DFT results

Q: What does GGA-PBEsol give for an orthorhombic Sr-Y-In compound SrY3In2(110) slab in #26 (9.3 Å film)?
A: The avg. NN distance rNN is 3.142 Å, the slab thickness d between the centres of the outermost atoms is 7.778 Å and the min. internuclear distance is 2.996 Å.

Task: estimate the PBEsol+DMFT result for a neutral Ni-on-Mg antisite in MgPt2Ni in P4/mmm (32-atom cell).
Answer: largest lasting magnetic moment of any d shell in the paramagnetic regime 0.419 μB and largest instantaneous d-shell magnetic moment 1.063 μB

Task: estimate the WC result for an orthorhombic Rh-Pd compound RhPd5(010) slab in #65 (11.6 Å film).
Answer: density of electronic states g(E) within roughly 0.2 eV on either side of the Fermi level 2.103 states/eV per atom

Q: What does TM give for an orthorhombic Ti3Pt3Ge2Si(100) slab in #44 (6.2 Å film)?
A: The calculated VBM–CBM gap is 0.0 eV.

Task: estimate the N12 result for a (001) slab of orthorhombic iridium silicide (Ir2Si) in #62 (3.8 Å film).
Answer: work function φ 4.6 eV

Task: estimate the PET-OMat-S (machine-learned potential) result for an orthorhombic Pd-In compound Pd3In(100) slab in #59 (4.6 Å film).
Answer: surface energy per unit area 1.1 J/m2

Task: estimate the GGA-PBEsol result for Ag3Cu2Al3 in P3m1.
Answer: bulk modulus B0 114 GPa

Task: estimate the r2SCAN+SOC result for a rhombohedral Au2GeSb(11-20) slab in #166 (4.0 Å film) (remark: doubtful: it includes the strain energy of another functional's geometry).
Answer: surface energy per unit area 0.6 J/m2